formula & symmetry & case & functional & D(E) averaged from about 0.2 eV below to about 0.2 eV above E$_{F}$ [states/eV per atom] & average Fermi velocity [10⁵ m/s] & spin polarization around the Fermi energy [%] & maximum atom-resolved spin moment [Bohr magnetons] \\
\hline
MnNiCo$_{2}$ & I4/mmm & keeping the Co$_{2}$NiAl lattice & DFT-PBEsol & 1.913 & 1.820 & 7.18 & 2.008 \\